When CuCrTe$_{2}$ (space group R$\bar{3}$m) is calculated with TM, the density of states within about 0.2 eV of the Fermi energy is 0.111 states/eV per atom, the spin polarization ratio near the Fermi energy is 78.99 % and the highest spin magnetic moment among all atomic sites is 3.011 Bohr magnetons.
When Ca$_{2}$CO$_{4}$ (space group Pnma) is calculated with MACE-MPA-0 (machine-learned potential), the atomic volume is 12.6 Å³/atom.